According to r2SCAN+rVV10, the reaction P-O + CH3OH → P-OCH3 + H-O of one molecule with one P-O bond in Si28B6P4O75 glass (a borophosphosilicate with Si, B and P in the atomic proportions 14:3:2) (at one 1.56 Å bond chosen for a low-energy saddle point, where the P under attack has 4 O neighbours and the leaving O has 1 P and 1 Si, its other bond lying at 147° to this one) (remark: this method missed its lab check on reaction energies; the glass is a bond-switching model) has a free energy of reaction (each gas at 1 bar, 25 °C) of -0.09 eV, a free energy of reaction (each gas at 1 bar, 400 °C) of 0.59 eV and a free energy of reaction (each gas at 1 bar, 900 °C) of 1.44 eV. At the RPBE//rev-vdW-DF2 level, chlorine transfer to the surface (SiH2Cl2* → SiH2Cl* + Cl*) on Si-terminated NbSi2(10-12) with an initial Si adatom density of 13.7 nm⁻² (1.53 nm² surface supercell) (remark: the layer has a lower arrangement that the search missed; it binds differently on the clean surface) shows an energy of the transition state less that on the clean surface, both relative to the gas of 0.86 eV. According to r2SCAN, an O atom (bonded to 1 In and 2 Ga; 2.88 Å from the defect) at an O vacancy (charge +2; the missing O was bonded to 2 In and 1 Ga; nearest metals Ga at 2.3 Å, In at 2.5 Å, In at 2.5 Å, Ga at 2.6 Å and In at 2.9 Å) in amorphous InGaO_x (In/Ga = 3/1) (remark: such values missed their lab check; a learned potential made the glass; the sign means little, as η is near 1) has a quadrupole coupling C_Q of ¹⁷O of 4.28 MHz and a field-gradient asymmetry η of 0.95. According to r2SCAN+rVV10, a surface O atom (bonded to Si, and to Sb of the adsorbate; 0.4 Å below the adsorbate-free surface's top heavy atom) beside the adsorbed product of the step O-H* + SbI3 → O-SbI2* + HI on α-cristobalite SiO2(101) surface with 4.9 single silanol groups per nm² (adsorbate coverage of 0.61 per nm²) (remark: the product may have lower forms) has a bond length O-Si of 1.60 Å and a bond length O-Sb (to the adsorbate) of 1.94 Å. At the HSE06 on r2SCAN geometries level, a Ga atom (bonded to 4 O; 3.80 Å from the defect) at an O vacancy (charge +2; the missing O was bonded to 2 Ga and 1 Zn; nearest metals Ga at 1.6 Å, Ga at 2.4 Å, Zn at 2.7 Å, Ga at 3.0 Å and Ga at 3.5 Å) in amorphous InGaZnO_x (In/Ga/Zn molar ratio 1/4/1) (remark: such values missed their lab check; a learned potential made the glass; includes a lasting rearrangement of the glass; the sign means little, as η is near 1) shows a quadrupole coupling C_Q of ⁷¹Ga of -18.2 MHz. According to transition-state theory on PBEsol, a single cobalt adatom on the (111) surface of rhodium with quarter-monolayer carbon coverage (remark: not checked against measurements; the search for paths was incomplete; a lower route may have been missed; the added element's arrangement is assumed) has a rate per path of hopping in the easiest direction (25 °C) of 2.1e-18 s⁻¹, a rate per path of hopping in the easiest direction (100 °C) of 2.9e-12 s⁻¹, a rate per path of hopping in the easiest direction (250 °C) of 2.9e-05 s⁻¹ and a rate per path of hopping in the easiest direction (400 °C) of 0.22 s⁻¹. At the r2SCAN on r2SCAN+rVV10 geometries level, 2H-MoS2 (P63/mmc) with Te on 1% of the S sites (3.7×10²⁰ cm⁻³) (bulk layered crystal, periodic array of neutral dopants, at the undoped r2SCAN+rVV10 lattice, no spin-orbit coupling) (remark: not checked against measurements) shows a number of free carriers per dopant in the host's bands of 0.00. According to DD-r2SCAN, Co incorporated on the Al sublattice in rhombohedral lanthanum aluminate (M_tot = 2 μ_B at q = 0, M_tot = 3 μ_B at q = -1, metastable state at q = 0) (remark: a lower electronic state was found; such values missed their lab check) has a vertical emission energy if radiative (electron capture at charge 0) of 2.65 eV, a vertical photoionization energy (electron release from charge -1) of 5.11 eV, a vertical emission energy if radiative (hole capture at charge -1) of 1.14 eV and a vertical photoionization energy (hole release from charge 0) of 3.59 eV. According to HSE06, Tc on a lattice site in diamond (carbon) (charge 0, spin 1/2, about D2d symmetry, nucleus: C with 4 C at 1.52 to 1.55 Å, 3.92 Å from the atom with the most spin, mean of 4 alike) has an isotropic ¹³C hyperfine coupling a of 3.60 MHz, an axial ¹³C hyperfine coupling b (A∥ = a + 2b) of 0.72 MHz, a net spin on the atom (in its Voronoi cell) of 0.004 electrons, a net s spin on the atom (in its PAW sphere) of 0.001 electrons and a net p spin on the atom (in its PAW sphere) of 0.002 electrons. According to r2SCAN-D4//ωB97X-D3(BJ), the gas-phase dissociative electron attachment e⁻ + LaPhCl2 → LaCl2⁻ + Ph (remark: not checked against measurements) has a thermochemical threshold energy at 0 K of 1.94 eV. According to HSE06 on r2SCAN geometries, an O atom (bonded to 1 In and 3 Ga; to 1 In and 2 Ga without the defect; 2.63 Å from the defect) at interstitial H (charge -1; as H on metal; nearest metals Ga at 1.7 Å, Ga at 2.0 Å, In at 3.1 Å, In at 3.1 Å and In at 3.3 Å) in amorphous InGaO_x (In/Ga = 1/1) (remark: such values missed their lab check; a learned potential made the glass; usually not the lowest form at this charge) has a quadrupole coupling C_Q of ¹⁷O of 2.13 MHz. At the r2SCAN+rVV10 level, a 5-atom Sn cluster adsorbed on H-passivated Si(100)-2×1, one H bonded to every dimer atom (minimum-energy configuration found, non-reacted with the surface) (remark: this method missed its lab check; rests on an intact structure that is metastable against reacting with the surface) shows a binding energy per atom against free atoms (positive if bound) of 2.58 eV and an energy to split into adsorbed clusters of 3 and 2 atoms of 2.68 eV. At the CCSD(T)//ωB97X-D3(BJ) level, the gas-phase ion-pair formation e⁻ + SbMe2(NEtMe) → SbMe2⁻ + NEtMe⁺ (rearranged) + e⁻ (remark: not checked against measurements) shows a thermochemical threshold energy at 0 K of 6.60 eV. At the RPBE//r2SCAN+rVV10 level, the etch step (*Ge)GeF3 + H2O(g) → *GeH + GeF3(OH)(g) (H2O breaking the last Ge-Ge back bond; once the site has reacted with 2 F2) on F-Ge(111) surface with each top Ge atom singly terminated (1.25 nm² supercell) (remark: r2SCAN+rVV10 missed its lab check on barriers; a higher saddle may lie on the way; an adsorbed atom starts beneath the surface; may include the relief of strain in an etched pit; other bonds change too) shows a reverse barrier (from the adsorbed products) of 0.82 eV. According to RPBE//rev-vdW-DF2, the reaction Si3H8* → SiH3SiH2SiH2* + H* on Co/Si-terminated CoSi(100) precovered with 8.5 Cl per nm² (1.17 nm² cell) (remark: not checked against measurements; the surface itself rearranges; it may split as it lands; the layer rearranges into a higher form than its reference, and a lower one may exist) has a reaction energy (each species adsorbed separately) of 1.58 eV. At the HSE06 level, Mn on Te's site in α-TeO2 (P41212) (remark: less sure for a partly filled d or f shell; the host's gap may be too narrow; this method missed its lab check) shows a transition level above valence band (0/-1) of 0.97 eV, a transition level below conduction band (0/-1) of 3.23 eV, a transition level above valence band (-1/-2) of 1.98 eV and a transition level below conduction band (-1/-2) of 2.22 eV.